Calculated properties

Q: What does r2SCAN meta-GGA give for a neutral vacancy on the N sublattice (V_N) (next to 3 Hf and 3 Zr) in Zr2Hf2N3 (space group P-1) (28-atom cell)?
A: The density of states within about 0.4 eV of the Fermi energy is 0.391 states/eV per atom.

Q: What does HSE06 hybrid DFT give for a neutral vacancy on the Sc sublattice (V_Sc) in Sn2Sc6O (space group Fm-3m) (36-atom cell)?
A: The density of states within about 0.4 eV of the Fermi energy is 0.884 states/eV per atom.